rhombohedral Li3Mg5GeSb3 [R3m, #160] by r2SCAN → net moment 0.0 μB/atom
Zr6Pd7Al16 [Fm-3m] by r2SCAN+rVV10 → net moment 0.0 μB/atom
orthorhombic ScHfB4 [Pmmm, #47] by r2SCAN → net moment 0.0 μB/atom
tetragonal UMg2Rh5 [I4/mmm, #139] by r2SCAN → net moment 0.0 μB/atom
cubic Ni2TiAl [Fm-3m, #225] by r2SCAN → net moment 0.0 μB/atom
orthorhombic Nb15PbB16 [Cmm2, #35] by r2SCAN → net moment 0.0 μB/atom
K4TeO5 [I4] by HSE06 → net moment 0.0 μB/atom
tetragonal Mg5TeS4 [I4/mmm, #139] by r2SCAN → net moment 0.0 μB/atom